{"formula": "(211) twin boundary in rutile TiO2", "xc": "hybrid DFT (HSE06)", "remark": "not checked against measurements; may depend on the cell's size", "GBE (grain boundary energy) [J/m²]": 0.685}
{"formula": "[1-210] symmetric tilt grain boundary with (10-12) boundary plane in hcp Os", "xc": "RPBE", "remark": "the same calculation in r2SCAN missed its lab check", "GBE (grain boundary energy) [J/m²]": 1.193}
{"formula": "Σ19 (532)[-111] symmetric tilt grain boundary in diamond-cubic Ge", "xc": "hybrid DFT (HSE06)", "remark": "not checked against measurements; a lower structure may exist; may depend on the cell's size", "GBE (grain boundary energy) [J/m²]": 0.742}
{"formula": "Σ13 (320)[001] symmetric tilt grain boundary in fluorite CoSi2", "xc": "RPBE", "remark": "not checked against measurements; may include another fault beside the boundary; a lower structure may exist; may depend on the cell's size", "GBE (grain boundary energy) [J/m²]": 0.906}
{"formula": "the asymmetric 35.4° grain boundary (1 -4 1)/(-11 -4 5) (Σ27) in bcc Ta", "xc": "DFT-PBEsol", "remark": "not checked against measurements", "grain boundary energy (γ_gb) [J/m²]": 1.4}
{"formula": "Σ77 (645)[11-2] symmetric tilt grain boundary in diamond-cubic Si", "xc": "DFT-PBEsol", "remark": "not checked against measurements; may depend on the cell's size", "GBE (grain boundary energy) [J/m²]": 0.714}
{"formula": "(110) twin boundary in monoclinic HfO2", "xc": "DFT (r2SCAN)", "remark": "not checked against measurements; a lower structure may exist", "GBE (grain boundary energy) [J/m²]": 0.547, "boundary excess volume V_xs per unit area [Å]": 0.09}
{"formula": "the Σ3 (33-1)/(1 1 13)[1-10] asymmetric tilt grain boundary in fcc Ir", "xc": "DFT (r2SCAN)", "remark": "this method missed its lab check", "grain boundary energy (γ_gb) [J/m²]": 1.327, "V_xs/A [Å]": 0.20}
{"formula": "(21-34) twin–matrix interface in MoP (structure type WC)", "xc": "DFT (r2SCAN)", "remark": "not checked against measurements", "grain boundary energy (γ_gb) [J/m²]": 1.848, "V_xs/A [Å]": 0.31}
{"formula": "Σ21 (4-21)[11-2] symmetric tilt grain boundary in diamond-cubic C", "xc": "DFT (r2SCAN)", "remark": "not checked against measurements", "GBE (grain boundary energy) [J/m²]": 4.295, "boundary excess volume V_xs per unit area [Å]": 0.16}
{"formula": "the Σ17 (334)[1-10] symmetric tilt grain boundary in CsCl-type NiAl", "xc": "DFT-PBEsol", "remark": "not checked against measurements", "GBE (grain boundary energy) [J/m²]": 1.020}
{"formula": "the Σ77 (645)[11-2] symmetric tilt grain boundary in fcc Rh", "xc": "DFT (r2SCAN)", "remark": "this method missed its lab check", "grain boundary energy (γ_gb) [J/m²]": 1.274, "V_xs/A [Å]": 0.22}
{"formula": "asymmetric 41.0° grain boundary (1 -11 7)/(3 -3 1) (Σ57) in L12 Al3Sc", "xc": "DFT (r2SCAN)", "remark": "not checked against measurements", "grain boundary energy (γ_gb) [J/m²]": 1.19}
{"formula": "asymmetric 27.8° grain boundary (2 -8 7)/(-10 4 1) (Σ13) in CsCl-type RhAl", "xc": "RPBE", "remark": "not checked against measurements; a lower structure may exist", "grain boundary energy (γ_gb) [J/m²]": 1.52}
{"formula": "Σ19 [-111] symmetric tilt boundary on (532) planes in face-centered cubic Ag", "xc": "DFT-PBEsol", "remark": "the same calculation in r2SCAN missed its lab check", "GBE (grain boundary energy) [J/m²]": 0.658}
{"formula": "[1-210] symmetric tilt grain boundary with (20-25) boundary plane in hcp Zr", "xc": "DFT-PBEsol", "remark": "the same calculation in r2SCAN missed its lab check; may depend on the cell's size", "GBE (grain boundary energy) [J/m²]": 0.451}